compound  functional  surface energy [J/m²]
defect chalcopyrite CdGa₂S₄(103) surface  r2SCAN meta-GGA  0.63